- Pd4Te3Br4 in P-1: HSE06 theoretical bandgap energy 1.34 eV
- BaIr₂Zn in R3m: r²SCAN theoretical bandgap energy 0.00 eV
- LiPdPaTe3 in P21/m: HSE06 theoretical bandgap energy 0.58 eV
- Ac₂FeInO₆ in C2/m: HSE06 theoretical bandgap energy 3.45 eV
- pyrite-type manganese diselenide in Pa3̄: HSE06 theoretical bandgap energy 1.61 eV
- CaMg6Zn6 in Immm: r²SCAN theoretical bandgap energy 0.00 eV
- silicon diarsenide in Pnma: HSE06 theoretical bandgap energy 1.14 eV
- full-Heusler Li₂TlBi: HSE06 theoretical bandgap energy 0.00 eV
- BaTa₄O₁₁ in P6₃22: HSE06 theoretical bandgap energy 5.01 eV
- PmTb₃S₆ in P2₁/m: HSE06 (remark: 4f levels left out) theoretical bandgap energy 1.83 eV
- Ca(O2)Br in C2/m: HSE06 theoretical bandgap energy 1.91 eV
- C₁₂H₈N₂O₄Se in C2/c: HSE06 theoretical bandgap energy 2.43 eV